First-principles data

| Compound | Case | Theory | Remark | log10(r/s⁻¹) per free site from the gas at 1 Torr and 100 °C | log10(r/s⁻¹) per free site from the gas at 1 Torr and 200 °C | log10(r/s⁻¹) per free site from the gas at 1 Torr and 300 °C | log10(r/s⁻¹) per free site from the gas at 1 Torr and 400 °C | Base-10 log of the elementary-step rate constant, in s⁻¹, from the adsorbed initial state at 100 °C | Base-10 log of the elementary-step rate constant, in s⁻¹, from the adsorbed initial state at 200 °C |
|---|---|---|---|---|---|---|---|---|---|
| 4H-SiC(0001), with one H on each top Si atom | reaction Si-H* + AlMe3 → Si-AlMe2* + CH4 (ligand exchange on a hydrogen-ended surface), 0.98 nm² cell | transition-state theory on HSE06-D3(BJ)//r²SCAN+rVV10 with a CCSD(T) cluster correction | not checked against measurements; on the hexagonally stacked one of this polytype's two terraces | -19.8 | -15.8 | -13.1 | -11.2 | -13.5 | -8.2 |